C2H6Zn (#14)
functional: LDA
remark: doubtful
directional harmonic mean hole mass ⟨1/mh*⟩⁻¹: 2.410 m0

MgSnS3 (#148)
functional: rev-vdW-DF2
directional harmonic mean hole mass ⟨1/mh*⟩⁻¹: 0.808 m0

MgCdS2 (#156), at the lattice parameters of MgZnS2
functional: LDA
directional harmonic mean hole mass ⟨1/mh*⟩⁻¹: 0.508 m0

BaCu2Se2 (Pnma), -1.2% biaxial strain in the (001) plane
functional: r2SCAN
directional harmonic mean hole mass ⟨1/mh*⟩⁻¹: 0.442 m0
strain energy: 2.629 meV/atom
average in-plane stress (σxx + σyy)/2 (tensile > 0): -1.657 GPa